Computed values

formula; symmetry; method; remark; relative energy E_rel (reference: Cmc21 structure) [meV atom⁻¹]
SnO; P6₃mc; SevenNet-0 (machine-learned potential); doubtful: it includes the strain energy of another functional's geometry; 295.4